Simulation summary

With DFT-r2SCAN, we obtain for the O_P–O_P center in 3C-gallium phosphide (charge +2, C2v symmetry, atom: one of the defect's two O, with 3 Ga as neighbours) an Einstein wavenumber ν̃_E in the stiffest direction with the remaining atoms held fixed of 419 cm⁻¹, a middle principal Einstein frequency of the atom with the rest of the lattice held fixed of 394 cm⁻¹ and an Einstein-oscillator wavenumber ν̃_E for one atom vibrating along its axis of smallest force constant in an otherwise rigid lattice of 270 cm⁻¹.
With HSE06 at r²SCAN's lattice, we obtain for the B_C–Sn_C center in carbon (C) (Fd3̄m, #227) (charge 0, C3v symmetry, atom: the defect's B, with 3 C and 1 Sn as neighbours) an Einstein wavenumber ν̃_E in the stiffest direction with the remaining atoms held fixed of 1044 cm⁻¹.
With RPBE at r²SCAN's lattice, we obtain for the B_Al–S_N center in w-aluminum nitride (charge -1, Cs symmetry, atom: the defect's B, with 3 N and 2 Al as neighbours) an Einstein frequency along the stiffest axis (all other atoms fixed, 72-site supercell, single k-point) of 648 cm⁻¹.
Calculations on the F_O–Si_Hf center in ordered Hf₀.₅Zr₀.₅O₂ (Pc, #7) (polar orthorhombic phase, Hf and Zr in alternate (001) planes, charge -1, at a 4-fold site of O, C1 symmetry, atom: the defect's F, with 1 Hf, 2 Zr and 3 O as neighbours) with DFT-r2SCAN yield an Einstein wavenumber ν̃_E in the stiffest direction with the remaining atoms held fixed of 498 cm⁻¹, a middle principal Einstein frequency of the atom with the rest of the lattice held fixed of 330 cm⁻¹ and an Einstein-oscillator wavenumber ν̃_E for one atom vibrating along its axis of smallest force constant in an otherwise rigid lattice of 231 cm⁻¹.
Calculations on the P_Si–Y_Hf center in zircon-type hafnium silicate (charge -2, C1 symmetry, atom: the defect's P, with 3 O and 1 Si as neighbours) with PBEsol at r²SCAN's lattice yield an Einstein wavenumber ν̃_E in the stiffest direction with the remaining atoms held fixed of 719 cm⁻¹.
Calculations on the As_Ge–Hᵢ center in germanium-I (at the measured lattice, charge 0, C3v symmetry, atom: the defect's H, with 1 Ge as neighbours) with DFT-r2SCAN (remark: the cell may be too small) yield an Einstein wavenumber ν̃_E in the stiffest direction with the remaining atoms held fixed of 1761 cm⁻¹, a middle principal Einstein frequency of the atom with the rest of the lattice held fixed of 761 cm⁻¹ and an Einstein-oscillator wavenumber ν̃_E for one atom vibrating along its axis of smallest force constant in an otherwise rigid lattice of 759 cm⁻¹.
Calculations on the Cl_O–Si_Zr center in monoclinic zirconia (P2₁/c, #14) (charge -1, at a 3-fold site of O, C1 symmetry, atom: the defect's Si, with 3 O as neighbours) with DFT-r2SCAN yield an Einstein wavenumber ν̃_E in the stiffest direction with the remaining atoms held fixed of 534 cm⁻¹, a middle principal Einstein frequency of the atom with the rest of the lattice held fixed of 478 cm⁻¹ and an Einstein-oscillator wavenumber ν̃_E for one atom vibrating along its axis of smallest force constant in an otherwise rigid lattice of 425 cm⁻¹.
With DFT-r2SCAN, we obtain for the Ga_As–O_As center in zinc-blende gallium arsenide (charge -1, Cs symmetry, atom: the defect's O, with 3 Ga as neighbours) an Einstein wavenumber ν̃_E in the stiffest direction with the remaining atoms held fixed of 378 cm⁻¹, a middle principal Einstein frequency of the atom with the rest of the lattice held fixed of 371 cm⁻¹ and an Einstein-oscillator wavenumber ν̃_E for one atom vibrating along its axis of smallest force constant in an otherwise rigid lattice of 248 cm⁻¹.
Calculations on the P_C–Va_C center in 4H-silicon carbide (4H polytype, charge +1, Cs symmetry, atom: the defect's P, with 4 Si as neighbours) with HSE06 at r²SCAN's lattice yield an Einstein wavenumber ν̃_E in the stiffest direction with the remaining atoms held fixed of 467 cm⁻¹.
Calculations on the Al_Y–N_O center in cubic yttrium oxide (charge +3, C1 symmetry, atom: the defect's Al, with 3 O and 1 N as neighbours) with DFT-r2SCAN yield an Einstein wavenumber ν̃_E in the stiffest direction with the remaining atoms held fixed of 555 cm⁻¹, a middle principal Einstein frequency of the atom with the rest of the lattice held fixed of 528 cm⁻¹ and an Einstein-oscillator wavenumber ν̃_E for one atom vibrating along its axis of smallest force constant in an otherwise rigid lattice of 460 cm⁻¹.
With DFT-r2SCAN, we obtain for the Si_Hf–Zr_Hf center in monoclinic hafnium oxide (P2₁/c, #14) (charge -1, C1 symmetry, atom: the defect's Si, with 3 O as neighbours) an Einstein wavenumber ν̃_E in the stiffest direction with the remaining atoms held fixed of 568 cm⁻¹, a middle principal Einstein frequency of the atom with the rest of the lattice held fixed of 494 cm⁻¹ and an Einstein-oscillator wavenumber ν̃_E for one atom vibrating along its axis of smallest force constant in an otherwise rigid lattice of 444 cm⁻¹.
Calculations on the Hf_Al–Si_Al center in θ-alumina (charge -2, Cs symmetry, atom: the defect's Si, with 4 O as neighbours) with PBEsol at r²SCAN's lattice yield an Einstein wavenumber ν̃_E in the stiffest direction with the remaining atoms held fixed of 512 cm⁻¹.